First-principles data

Task: estimate the r2SCAN result for tetragonal Ag2 Zn1 [I4/mmm, #139] (+2.4% (100) biaxial strain).
Answer: calculated electronic band gap 0.0 eV

Q: What does HSE06 give for Ni2PdZn3 [P4/mmm]?
A: The calculated electronic band gap is 0.0 eV.

Q: What does HSE06 give for SrO2 [Immm] (+1% uniaxial strain along [100])?
A: The calculated electronic band gap is 4.3 eV.

Q: What does r2SCAN50 give for monoclinic Cu2 Ge1 Mg1 Se1 Te3 [Cm, #8] (with the lattice vectors of MgCu2SiSeTe3)?
A: The calculated electronic band gap is 3.2 eV.